formula  case  functional  remark  result
amorphous In-Ga-Zn-O (In:Ga:Zn = 1:4:1)  O atom (bonded to 1 In and 2 Ga; 2.99 Å from the defect) at an O vacancy (charge 0; the missing O was bonded to 3 Ga and 1 Zn; nearest metals Ga at 1.4 Å, Ga at 1.8 Å, Ga at 2.4 Å, Zn at 2.5 Å and Ga at 3.7 Å)  DFT (r2SCAN)  not checked against measurements; a learned potential made the glass; with the core hole its sign may differ  ΔEB(O 1s, initial state) with respect to the pristine-film O average -0.17 eV; initial-state ΔBE(O 1s) vs. the same atom without the defect -0.06 eV
aqueous cleavage of the Si-O bond of Si(CH3)(OH)2-OSiH3 (a cluster model of a low-k organosilicate) by H2O2 (keeping its O-O bond)  3 extra explicit H2O, [etchant] = 1 M, associative pathway  r2SCAN-D4/SMD//B3LYP-D4  this method missed its lab check  activation free energy at 25 °C (largest rise from the reactants or any earlier minimum) 84.6 kJ mol⁻¹; common logarithm of the transition-state theory (TST) rate per bond per second in 1 molar etchant at 25 °C -2.0
AlEt3 adsorbed on fluorinated β-Ga2O3(010), with 2.9 terminal F and 8.7 bridging F per nm²  coverage 0.73 per nm², intact  r2SCAN+rVV10  partly dissociated, with a bond stretched by over 18%; the surface is metastable, as it has a lower form; at best metastable, as a reacted form is lower in r2SCAN+rVV10; a bond of the surface opens  shortest C(adsorbate)-Ga(surface) bond length 1.98 Å; shortest Al(adsorbate)-F(surface) bond length 1.75 Å; largest Al-C bond length change, adsorbed minus free molecule 0.493 Å
Ge(100)-(2×1) with 0.5 ML OH and 0.5 ML H, one of each per dimer, every OH on the same side of the dimer row  reaction O-H* + AlMe2(OiPr) → O-AlMe(OiPr)* + CH4 (first ligand exchange), surface cell area 1.28 nm²  RPBE//r2SCAN+rVV10  r2SCAN+rVV10 missed its lab check on barriers  activation energy from the adsorbed state 0.70 eV; relative energy of the transition state (zero = separated reactants) 0.35 eV; reverse reaction barrier relative to the adsorbed product state 1.38 eV
H out-diffusion at Si-terminated ZrSi2(021)  axes c < a < b, weakest-bound atom of a 9.8 H atoms/nm² adlayer (6 per cell), others kept on the surface, from its most stable site 2.58–5.16 Å deep to its most stable site within 2.58 Å below the surface  rev-vdW-DF2  not checked against measurements  overall barrier height excluding zero-point energy 0.27 eV; ZPE correction to the activation energy -0.05 eV; pre-exp. factor (300 °C) 8.6e+12 s⁻¹
the intermediate in the aqueous cleavage of the Si-O bond of Si(CH2CH2CF3)(OH)2-OSiH3 (a cluster model of a low-k film or a silane's monolayer) by water  3 further explicit waters, in pure water, associative path; at this point: adduct  B3LYP-D4/C-PCM  -  Si(central)–O(leaving) bond length 1.766 Å
polar orthorhombic (Pca21) HfO2 with In on 6.25% of the cation sites and compensating vacancies on 1.56% of the O sites  (001) film at +2% biaxial strain, one quasi-random Hf30In2O63 cell, uniform polarization reversal with the polar and spacer layers swapping roles  DFT (r2SCAN)  not checked against measurements  switching barrier Eb 13.9 meV per formula unit; ΔE between final and initial polarization states, E_final − E_initial, with dopants kept on their original sites 2.2 meV per formula unit; switched charge density along c divided by two (Ps) 41.2 μC cm⁻²
CH3NH2 adsorbed on the Al/Cu-terminated (101) surface of θ-CuAl2  -  rev-vdW-DF2  -  shortest adsorbate-to-substrate N–Al bond distance 2.07 Å; d(C–H) in the adsorbate 1.10 Å; d(C–N) in the adsorbate 1.49 Å; longest intra-adsorbate N-H bond length 1.04 Å
O at the Cu(111)/Mo(110) coincidence interface  area per solute 1.11 nm², surface cell ratio 10:8, relative rotation 5.3°, residual Mo strain 0.3% / -1.7%  DFT (r2SCAN)  not checked against measurements; an idealized interface, with no sites tried inside the Mo  E_seg at the most stable segregation site, relative to an interstitial site in bulk Cu (negative if bound) -1.61 eV
reaction Ti(CH3CH(CH3)O)3(CH3C(CH3)O)* → Ti(CH3CH(CH3)O)3* + CH3C(CH3)O* on Si/Ti-terminated C54-TiSi2(131) (axes a < b < c)  -  optB88-vdW//rev-vdW-DF2  this method puts whole depositions too far uphill  surface reaction energy ΔE, each adsorbate in its own cell -1.14 eV
Mg_6/CoSi2(111) (bare, Si-Co-Si-terminated)  most favorable stacked or standing-up configuration  r2SCAN+rVV10  -  closest Mg···Mg contact within the cluster 2.99 Å; min. distance to a surface cobalt atom 2.60 Å; net spin magnetisation of the cluster by Hirshfeld partitioning 0.0 μB; cluster–support adhesion energy, E_adh (gas-phase cluster fixed in the adsorbed geometry as reference, positive for binding) 11.37 eV
amorphous SiBCN containing 8 atomic percent hydrogen (modeled as Si28B24N54C8H10)  reaction B-N + CH3OH → B-OCH3 + H-N of one molecule with one B-N bond, attack on B bonded to 2 N and 1 C at one representative 1.44 Å bond, displacing N bonded to 2 B and 1 Si at 117° and 121° to the breaking bond  r2SCAN on r2SCAN+rVV10 geometries  barely checked against measurements; the glass is a bond-switching model; this glass's gap and easiest reactions may be those of defects; probably about 0.2 eV too low, to judge by coupled cluster on molecules; the attacked bond doesn't fully break; counted from a lower form of the glass  barrier height ΔE‡ relative to the infinitely separated molecule and glass 1.60 eV